DFT results

a-GaZnO (Ga:Zn = 1:2), O atom (bonded to 1 Ga and 3 Zn; 3.64 Å from the defect) at interstitial H (charge -1; as a hydroxyl; nearest metals Zn at 2.4 Å, Zn at 2.5 Å, Ga at 2.6 Å, Zn at 2.7 Å and Ga at 3.2 Å) | LAK on r2SCAN geometries (remark: such values missed their lab check; a learned potential made the glass; the structure isn't a minimum in HSE06; metals trap two of the electrons, and in HSE06 such forms are almost never as stable as charge +1; includes a lasting rearrangement of the glass) | ¹⁷O C_Q: 2.84 MHz
Zr on Al's site near the interface of amorphous ZrO2 on amorphous Al2O3, 2.0 Å into the amorphous Al2O3 from interface 1, at a site bonded to 5 O | r²SCAN (remark: one site in one model; shallow levels aren't counted) | charge state stable throughout the band gap of amorphous ZrO₂: 1 e